Within r2SCAN ΔSCF, an O atom (neighbours Ga at 1.84 Å (which has 4 O), Zn at 1.98 Å (4 O), Zn at 2.15 Å (4 O), In at 2.20 Å (5 O)) in amorphous InGaZnO4 quenched at 270 K/ps (defect-free, melt-quenched sample 2) (remark: not checked against measurements; a learned potential made the glass) is found to have a XPS chemical shift ΔEb of the O 1s level relative to its mean in the defect-free film of 0.35 eV.